DFT results

According to PET-OMAD-S (machine-learned potential), an Al_Ga^{0} center in ordered Nb3Al0.5Ga0.5 (space group Pm-3) (relative to the pure elements, supercell of 32 atoms) has a formation energy of 0.12 eV.
According to r²SCAN, the (100) In3PAsSb surface (space group Imm2) (6.5 Å slab) has a surface energy of 0.58 J/m².
At the GGA-PBE level, Cu2Cd Laves phase (space group P63/mmc) shows a theoretical band gap of 0.00 eV.
According to GGA-PBEsol, F substituting for O (next to 2 Ru and 1 W) in WRuO4 (space group P-421m) (1 in 16) has a substitution energy of 0.68 eV.